According to BEEF-vdW, a (101)-oriented surface of tetragonal V3Mo2Rh [P4/mmm] (d_slab = 11.5 Å) (remark: doubtful: it includes the strain energy of another functional's geometry) has a surface energy of 2.82 J/m2.

According to PBEsol, a (100)-oriented surface of orthorhombic SrFe2NAs [Cmcm] (d_slab = 5.8 Å) has a mean distance to the nearest neighbour of 2.032 Å, a distance between the film's outermost nuclei of 3.981 Å and a shortest distance between two atoms of 1.685 Å.

At the r2SCAN level, the (100) surface of HfTa2N [P4/nmm] (9.8 Å film) shows a density of states within about 0.2 eV of the Fermi level of 0.714 states/eV per atom.

According to r2SCAN, substitutional bismuth on the tantalum site in 2H-tantalum disulfide [P63/mmc] (25% Bi substitution) has a density of states within about 0.4 eV of the Fermi level of 0.622 states/eV per atom.